PBEsol on rescaled r2SCAN geometries gives a freestanding 1.11 nm (0001) film of MoP [P-6m2, hexagonal] (7 atomic layers, both faces Mo-terminated, with 5.5 Cl atoms/nm² adsorbed in an ordered layer on the top face, 300 K, current along [11-20]) (remark: not checked against measurements; the adsorbed atoms are so close that they probably repel and overlap) a ballistic conductance per unit width at E − EF = -0.2 eV of 9.31 G₀/nm, a ballistic conductance per unit width at E − EF = -0.1 eV of 9.44 G₀/nm, a ballistic conductance per unit width at E − EF = +0.1 eV of 7.37 G₀/nm and a ballistic conductance per unit width at E − EF = +0.2 eV of 7.19 G₀/nm.

RPBE//rev-vdW-DF2 gives Co(CO)3(NO)* on CoSi2(111) (Si-terminated) with 5.4 N per nm² pre-adsorbed (1.12 nm² cell) (remark: the same calculation in rev-vdW-DF2 missed its lab check on clean surfaces; the surface itself rearranges; the layer rearranges into a higher form than its reference, and a lower one may exist; the layer has a lower arrangement that the search missed; may include a further rebuilding of the surface; the layer is metastable; it binds differently on the clean surface) a weakening of adsorption relative to the clean surface (positive if weaker) of -0.38 eV.

rev-vdW-DF2//r2SCAN+rVV10 predicts that the reaction O-H* + TiF4 → O-TiF3* + HF (first ligand exchange) on hydroxylated anatase TiO2(001) (4.7 terminal OH nm⁻²) (1.28 nm² cell) (remark: not checked against measurements) has an adsorption energy prior to reaction, negative for binding of -0.75 eV, an energy change on going from the separated reactants to the separated products of -0.08 eV, a reaction energy ΔE, separated reactants → separated products, at the most favorable site found of -0.15 eV, an energy of the adsorbed products relative to the separated reactants, before desorption of -0.47 eV and a desorption energy of the gaseous product of 0.39 eV.

DD-PBE0 on HSE06 geometries gives the Si_Hf–W_Hf pair in monoclinic HfO2 (charge -2, spin 1, about C1 symmetry, nucleus: O with 1 Si at 1.70 Å and 2 Hf at 2.13 to 2.15 Å, 4.6 Å from the atom with the most spin) (remark: may be spin-contaminated) an isotropic hyperfine interaction with the oxygen-17 nucleus of 16.4 MHz, an anisotropic part b of the ¹⁷O hyperfine interaction (A∥ = a_iso + 2b) of 4.08 MHz, a ¹⁷O quadrupole coupling constant of 2.68 MHz and a spin density integrated over the atom's Voronoi cell of -0.047 electrons.

HSE06 (relaxed in HSE06) predicts that low-density amorphous InGaZnO4 (mass density 4.75 g/cm³) containing an H_i defect (168-atom sample no. 7, Fermi level at the conduction band minimum, against ½H2) (remark: a learned potential made the glass; not checked against measurements; includes a lasting rearrangement of the glass) has a minimum E_form over sites (q = -1, hydroxyl next to 2 trapped electrons) of -0.97 eV.

r2SCAN gives a Ga atom (bonded to 4 O at 1.81 to 1.89 Å) in amorphous InGaO_x (In/Ga = 1/1) (defect-free, quenched sample 7) (remark: such values missed their lab check; a learned potential made the glass) a ⁷¹Ga C_Q of 17.9 MHz and an electric field gradient asymmetry parameter of 0.43.

LAK on r2SCAN geometries predicts that a Zn atom (bonded to 3 O and 1 H; to 4 O without the defect; 1.76 Å from the defect) at interstitial H (charge -1; as H on metal; nearest metals Zn at 1.7 Å, Zn at 1.8 Å, Zn at 2.7 Å, Zn at 3.0 Å and Zn at 3.3 Å) in amorphous GaZnO_x (Ga/Zn = 1/2) (remark: such values missed their lab check; a learned potential made the glass; usually not the lowest form at this charge; includes a lasting rearrangement of the glass) has a ⁶⁷Zn quadrupole coupling constant (C_Q) of 13.6 MHz.

r2SCAN-D4/SMD//B3LYP-D4 with 12 explicit outer waters gives the redox pair [Ru(C2H6O7P2)(H2O)4]⁺/[Ru(C2H6O7P2)(H2O)4]⁰ (aqueous, n = 1) (ligand, in any protonation state: 1-hydroxyethane-1,1-diphosphonate) (remark: the method's mean absolute error on like measurements is 0.30 V) a standard reduction potential vs. SHE of -0.38 V.